First-principles data

compound, symmetry, system, functional, remark, result
GeSnS₂, P4mm, at 2 GPa, rev-vdW-DF2, doubtful: the gap is so narrow that the bands may be crossed or inverted, calculated VBM–CBM gap 0.08 eV
RbCdGeAs₂, P1̄, -3.6% uniaxial deformation along [100], HSE06@PBE, -, calculated VBM–CBM gap 1.25 eV
Li₄NbCu₃O₈, C2/m, (001) in-plane biaxial strain of +3%, MACE-MPA-0 (machine-learned potential), -, volume 10.4 Å³/atom
HfVS4, P-6m2, "+1.6% biaxial strain in the (0001) plane, other dimensions held", PBE+D3(BJ), -, mean nearest-neighbour distance 2.472 angstrom; minimum first-shell distance around V 2.421 angstrom; maximum first-shell V–neighbour separation r_max 2.421 angstrom
Ba2ZrPbO6, Fm-3m, +1.5% biaxial strain in the (111) plane, DFT-r2SCAN, -, lattice parameter a 8.544 angstrom; ρ_calc 7.128 g/cm³; mean nearest-neighbour distance 2.283 angstrom; minimum first-shell distance around Ba 2.990 angstrom; maximum first-shell Ba–neighbour separation r_max 3.047 angstrom; (111) out-of-plane strain -1.075 %
WTa₅Cr₂N₈, C2/m, -, DFT-PBEsol, -, magnetic moment per atom 0.07 μB/atom
Cr2I2ClBr3, -, "sheet, +1% biaxial strain in its plane", DFT-r2SCAN, doubtful, IP 6.79 eV
ScCuMn₂S₄, P4/mmm, -, DFT-PBE, -, ρ_calc 4.447 g/cm³; mean nearest-neighbour distance 2.350 angstrom; lattice parameter a 4.388 angstrom; length of lattice vector c 6.720 angstrom